DFT results

aqueous [Ba(C₆H₄O₂)(OH)(H₂O)₆]⁻ ion, distorted capped square antiprismatic, singlet, ligand bound by 2 phenolic O; ligand, in any protonation state: catecholate | ωB97M-V/SMD//B3LYP-D4 with no outer waters | partial charge on Ba from IAO population analysis 1.83 e | IAO charge on the benzene-1,2-diolate ligand -1.63 e | mean IAO charge of the aqua ligands -0.06 e | q_IAO(OH ligand) -0.81 e | q_IAO(most positive H) 0.422 e